## Cu2Ni2InSb (P-4m2), 2 + 2 superlattice
r2SCAN results
theoretical density: 9.155 g cm⁻³
mean nearest-neighbour distance: 2.581 Å
a-axis lattice constant: 4.924 Å
unit-cell parameter c: 7.197 Å
Cu–neighbour distance averaged over the 6 closest atoms: 2.484 Å
Ni–neighbour distance averaged over the 6 closest atoms: 2.495 Å